Computed values

Mo-on-Mo(110) thermal ALD (precursor: Mo(N(CH$_{3}$)$_{2}$)4, reactant: SiH$_{4}$) (doses: 10 Pa for 2 s then 100 Pa for 10 s, with 5 s purges) was studied in a mean-field microkinetic model on RPBE//rev-vdW-DF2 (worse than guessing on published processes) (remark: this model missed its lab check; the model has no sink for the precursor's carbon, so any that stays limits growth; saturation is unsure, as dense layers rebuild the surface; no growth of Mo, with solid Si favoured; that may be false, as this functional puts deposition too far uphill), where its net growth per cycle (GPC) of Mo at 100 °C equals 0.00 atoms/nm², its net growth per cycle (GPC) of Mo at 200 °C equals 0.00 atoms/nm², its net growth per cycle (GPC) of Mo at 300 °C equals 0.00 atoms/nm² and its net growth per cycle (GPC) of Mo at 400 °C equals 0.00 atoms/nm².
thermal ALD of Mo3Si on Si-terminated Mo3Si(110) from MoH2Cp2, then SiH2I2 (doses: 10 Pa for 2 s then 100 Pa for 10 s, with 5 s purges) was studied in a mean-field microkinetic model on rev-vdW-DF2 (worse than guessing on published processes) (remark: this model missed its lab check; growth from the precursor alone may be false; the model has no sink for the precursor's carbon, so any that stays limits growth; some by-products' volatility is assumed; no growth of Mo3Si, with solid SiC favoured; that may be false, as this functional puts deposition too far uphill), where its net growth per cycle (GPC) of Mo at 100 °C equals 0.00 atoms/nm² and its net growth per cycle (GPC) of Si at 100 °C equals 0.00 atoms/nm².
Within a mean-field microkinetic model on rev-vdW-DF2 (worse than guessing on published processes), thermal ALD of MoSi2 on Si-terminated tetragonal MoSi2(112) from MoH2Cp2, then SiH4 (doses: 10 Pa for 2 s then 100 Pa for 10 s, with 5 s purges) (remark: this model missed its lab check; growth from the precursor alone may be false; the model has no sink for the precursor's carbon, so any that stays limits growth; saturation is unsure, as dense layers rebuild the surface; no growth of MoSi2, with solid SiC favoured; that may be false, as this functional puts deposition too far uphill) is found to have a net growth per cycle (GPC) of Mo at 200 °C of 0.00 atoms/nm², a net growth per cycle (GPC) of Si at 200 °C of 0.00 atoms/nm², a net growth per cycle (GPC) of Mo at 300 °C of 0.00 atoms/nm², a net growth per cycle (GPC) of Si at 300 °C of 0.00 atoms/nm², a net growth per cycle (GPC) of Mo at 400 °C of 0.00 atoms/nm² and a net growth per cycle (GPC) of Si at 400 °C of 0.00 atoms/nm².